First-principles data

compound, symmetry, case, measured, functional, result
GaAlBi2, I-42d, "(110) surface, 4.5 Å film", -, DFT-LDA, valence band maximum below the vacuum level 4.56 eV
ordered ZnSe0.5Te0.5, #8, "(010) slab, 4.1 Å film", -, DFT-LDA, electron affinity (EA) 3.25 eV
Co14Al23Ge, #1, -, -, r2SCAN meta-GGA, unit-cell edge length a 7.399 angstrom; unit-cell edge length b 8.243 angstrom; unit-cell parameter c 8.659 angstrom
Sc4IrCoNi2, #166, -, -, r2SCAN meta-GGA, V/N 15.7 A^3/atom
2H-YCuO2, -, "Br_O defect, 1 in 16", undoped YCuO2 (phase not stated): optical gap = 3.5 eV, HSE06 hybrid DFT, theoretical width of the largest electronic gap close to EF 1.599 eV; theoretical occupied-unoccupied gap 1.106 eV; total spin moment ms of the cell 1 Bohr magnetons; largest local magnetic moment (spin contribution) 0.190 Bohr magnetons
Ru2PtNiAl4, #123, "Co_Ni defect, 1 in 4", -, r2SCAN meta-GGA, "unit-cell edge length a 3.010 angstrom; unit-cell parameter c 11.61 angstrom; doped-site bond distance d_avg, averaged over the 14 nearest neighbours 2.719 angstrom; change in cell volume per atom 0.025 %"
La3Pt4Ge2, #12, "Ge_i⁰ defect, 27-atom cell, from the pure elements", -, DFT (PBEsol), E_form -0.16 eV
ZrPd2Si2, #36, "V_Zr⁰ defect, 30-atom cell", -, DFT (PBEsol), DOS near EF (about ±0.4 eV) 0.428 states/eV per atom
Hf5Ga, #65, "(010) slab, 6.5 Å film", -, DFT (PBEsol), DOS near EF (about ±0.2 eV) 1.733 states/eV per atom
KAg3ZrSe4, P-43m, -, -, DFT-LDA, effective mass of electrons 0.25 m₀
Zr2CuSi4, #63, "Hf_Zr defect (10-fold site), 12.5% Hf", -, r²SCAN+SOC, DOS near EF (about ±0.4 eV) 0.248 states/eV per atom
BaSrAg6In, #156, -, -, DFT (PBEsol), DOS near EF (about ±0.4 eV) 0.427 states/eV per atom; highest Γ-point phonon frequency of the simulation cell 147.6 cm⁻¹; alloy formation enthalpy from the P-3m1 parent compounds Sr2Ag6In and Ba2Ag6In 2.301 meV/atom